{"formula": "rhombohedral Co₃RhRu₃", "sg": "No. 160", "xc": "r2SCAN", "N(E) within ~0.2 eV of E_F [states/eV per atom]": 1.002, "spin polarization near the Fermi level [%]": -13.22, "largest local spin magnetic moment μ_spin [μ_B]": 2.045}